DFT-r2SCAN run on BaCu2S3Sr (space group C2/c) finished: total magnetic moment per atom = 0.0 μB per atom
r2SCAN+rVV10 run on Au2RuTe3 (space group P1) finished: total magnetic moment per atom = 0.0 μB per atom
DFT-r2SCAN run on C4La2NiPt2Sc (space group Pmm2) finished: total magnetic moment per atom = 0.0 μB per atom
DFT-r2SCAN run on AlMnSi2 (space group Cmcm) (remark: the magnetic order is undecided) finished: total magnetic moment per atom = 0.7 μB per atom
DFT-HSE06 run on Cs6Li4MgAs28 (space group Fd-3m) finished: total magnetic moment per atom = 0.0 μB per atom
DFT-PBEsol run on F6RaTi (space group F-43m) finished: total magnetic moment per atom = 0.0 μB per atom
DFT-r2SCAN run on CoNb (space group Pm-3m) finished: total magnetic moment per atom = 0.9 μB per atom
DFT-r2SCAN run on BLiNi (space group P2_1/c) finished: total magnetic moment per atom = 0.0 μB per atom
DFT-r2SCAN run on half-Heusler IrMnSb (remark: the magnetic order is undecided) finished: total magnetic moment per atom = 1.2 μB per atom; vs experimental value: saturation moment per atom 1.27 μB (C1_b half-Heusler)
DFT-r2SCAN run on LaGaAl (space group P-6m2) finished: total magnetic moment per atom = 0.0 μB per atom
DFT-r2SCAN run on CoCu3Ni (space group R3m) (remark: the magnetic order is undecided) finished: total magnetic moment per atom = 0.5 μB per atom
DFT-r2SCAN run on Al4B14Ni3Tc7V7 (space group Amm2) finished: total magnetic moment per atom = 0.0 μB per atom
DFT-r2SCAN run on B4Fe3 (space group Immm) finished: total magnetic moment per atom = 0.0 μB per atom
DFT-HSE06 run on AcMo2O12Ra4Th (space group Cc) (remark: the magnetic order is undecided) finished: total magnetic moment per atom = 0.0 μB per atom
DFT-r2SCAN run on AlFe3Pt8 (space group C2/m) finished: total magnetic moment per atom = 1.0 μB per atom
DFT-r2SCAN run on Fe21Ga7O40 (space group P1) finished: total magnetic moment per atom = 0.9 μB per atom
DFT-r2SCAN run on AuSe (space group C2/m) finished: total magnetic moment per atom = 0.0 μB per atom
DFT-r2SCAN run on CIn4 (space group P-3m1) finished: total magnetic moment per atom = 0.0 μB per atom
DFT-r2SCAN run on La4Fe5Ru (space group C2/m) finished: total magnetic moment per atom = 0.0 μB per atom
r2SCAN+rVV10 run on BePtSe3 (space group P3m1) finished: total magnetic moment per atom = 0.0 μB per atom
DFT-r2SCAN run on Al4BeCu22 (space group F-43m) finished: total magnetic moment per atom = 0.0 μB per atom
DFT-r2SCAN run on RuScSn2 (space group P4_2/mnm) (remark: the magnetic order is undecided) finished: total magnetic moment per atom = 0.0 μB per atom
SCAN run on Na3MoN3 (space group Pc) finished: total magnetic moment per atom = 0.0 μB per atom
DFT-r2SCAN run on LiMgGaAlPbBi (space group P21/m) finished: total magnetic moment per atom = 0.0 μB per atom
r2SCAN+rVV10 run on Zn2SnO3(CO3) (space group P21/m) finished: total magnetic moment per atom = 0.0 μB per atom
DFT-r2SCAN run on CrMoN4Y (space group Pc) finished: total magnetic moment per atom = 0.0 μB per atom
DFT-r2SCAN run on Ba2C3CaY2 (space group P6_3/mmc) finished: total magnetic moment per atom = 0.0 μB per atom
r2SCAN+rVV10 run on Hf3MnTe4 (space group P-3m1) (remark: the magnetic order is undecided) finished: total magnetic moment per atom = 0.0 μB per atom
DFT-r2SCAN run on CoCrP3PdSr (space group P2_1/m) finished: total magnetic moment per atom = 0.0 μB per atom
r2SCAN+rVV10 run on NiPZr (space group I4_1md) finished: total magnetic moment per atom = 0.0 μB per atom
DFT-r2SCAN run on BCr3Zn (space group P-4m2) finished: total magnetic moment per atom = 0.0 μB per atom
r2SCAN+rVV10 run on LiMo3Se3 (space group P-3) finished: total magnetic moment per atom = 0.0 μB per atom